DFT results

DFT-PBEsol gives K2Ir4BP3 in P4mm a formation energy per atom of -0.51 eV atom⁻¹.

DFT-r2SCAN predicts that HfRhGe in P-62m has a theoretical density of 12.02 g/cc, a ΔE vs. competing phases of 9 meV per atom, an E_coh per atom of 6.15 eV atom⁻¹ and a total density of states (TDOS) at EF of 0.56 per eV per atom.